DFT results

According to r²SCAN+rVV10, KLiBeF4 in P63 has an E_form of -3.35 eV/atom.